A neutral Zn(Hf) center in Zn6CuHf2 (P-3m1, trigonal) (supercell size: 27 atoms) was studied in r2SCAN+SOC, where its mean density of states in a window of roughly ±0.4 eV centred on EF equals 0.497 states/eV per atom.
Within HSE, HfPtNiZn (F-43m) is found to have a mean density of states in a window of roughly ±0.4 eV centred on EF of 0.449 states/eV per atom.
Within GGA-PBEsol, a neutral v(Cu) center in Al2CuNiCo (P3m1, trigonal) (supercell size: 30 atoms) is found to have a mean density of states in a window of roughly ±0.4 eV centred on EF of 0.623 states/eV per atom.
Hf5Si3 (P-31m) was studied in GGA-PBEsol, where its mean density of states in a window of roughly ±0.4 eV centred on EF equals 0.478 states/eV per atom.
A Te(P) center in CoTa4P (I422, tetragonal) (substitution level 1/4) was studied in DFT-LDA, where its mean density of states in a window of roughly ±0.4 eV centred on EF equals 0.699 states/eV per atom.
Within r²SCAN, a Li(Pd) center in L12 Pd3Ti (substitution level 1/24) is found to have a mean density of states in a window of roughly ±0.4 eV centred on EF of 0.930 states/eV per atom.
Within BEEF-vdW, Rh3Ni2 (I4/mmm) is found to have a mean density of states in a window of roughly ±0.4 eV centred on EF of 1.732 states/eV per atom.
A Sn(As) center in AuLaAs (P6_3/mmc, hexagonal) (substitution level 1/8) was studied in r²SCAN, where its mean density of states in a window of roughly ±0.4 eV centred on EF equals 0.629 states/eV per atom.
Within r²SCAN, Cu2AgCo3 (Cm, monoclinic) is found to have a mean density of states in a window of roughly ±0.4 eV centred on EF of 0.666 states/eV per atom, a spin polarization ratio near the Fermi energy of -59.55 % and a largest single-site spin moment (m_max) of 1.999 Bohr magnetons.
A Zn(Al) center (site 1 of 3) in Al5Cu (P4/mmm, tetragonal) (substitution level 1/20) was studied in GGA-PBEsol, where its mean density of states in a window of roughly ±0.4 eV centred on EF equals 0.339 states/eV per atom.
Within SOGGA, a neutral In-on-As antisite (site 1 of 2) in In4NAs3 (Amm2) (32-atom cell) is found to have a mean density of states in a window of roughly ±0.4 eV centred on EF of 0.201 states/eV per atom.
Co2Se3 (0001) (R-3c, rhombohedral) (10.3 Å thick layer) was studied in MS-PBEl, where its mean density of states in a window of roughly ±0.4 eV centred on EF equals 0.506 states/eV per atom.